DFT results

compound & space group & case & method & result \\
\hline
Cu2ReCl6 & R-3 & - & r²SCAN+rVV10 & volume per atom 21 Å³/atom \\
MgAl2Ge4As2Te2 & P-3m1 & - & r²SCAN+rVV10 & elastic shear modulus 31 GPa; Young's modulus E 81 GPa \\
CaAlC & R-3m & - & r²SCAN+rVV10 & elastic shear modulus 40 GPa; Young's modulus E 104 GPa \\
Sc3Hg4N2 & P-3m1 & - & r²SCAN+rVV10 & calculated density 10.36 g cm⁻³; crystal binding energy relative to isolated atoms 3.91 eV per atom; DOS at EF 0.428 per eV per atom \\
Ba2ZrSe2S2 & I4/mmm & - & HSE06 & volume per atom 29 Å³/atom \\
LiIr & P63/mmc & - & r²SCAN+rVV10 & formation energy from the elements -0.2 eV per atom \\
double perovskite Sr2CaMoO6 & - & - & the study of doping limits (r²SCAN, against HSE06's band edges) & E_pin(p-type) − E_VBM 1.98 eV; n-type dopability limit below the conduction-band minimum (CBM) -0.55 eV \\
Ag16In16TeSe16S15 & P1 & - & HSEsol & formation energy from the elements -0.5 eV per atom \\
Cu3Ge2Nb2O12 & Pn-3 & - & r²SCANh & volume per atom 10 Å³/atom \\
CaSc7In8HTe16 & P1 & NM calculation & r²SCAN+rVV10 & calculated density 5.77 g cm⁻³; crystal binding energy relative to isolated atoms 3.83 eV per atom; DOS at EF 0.171 per eV per atom \\
YPd2Si & Pnma & - & PBEsol & bulk modulus B0 142 GPa \\
K3Y3AgMg4GaSe3S9 & P3 & - & r2SCAN & bulk modulus B0 50 GPa \\